DFT results

When Sn₄AuCs₃(100) (space group Pmmn) is calculated with r²SCAN, the surface energy is 0.24 J/m².